We ran r2SCAN on Ag3SnBr2F6 (C2/m) and found that its EFG tensor eigenvalue Vzz for Sn is 4.16 ×10²¹ V/m², its ηQ(Sn) is 0.61, its EFG tensor eigenvalue Vzz for Br is 24.9 ×10²¹ V/m², its ηQ(Br) is 0.40, its Br quadrupolar coupling magnitude is 186 MHz and its max. NQR freq. (Br) is 95.2 MHz.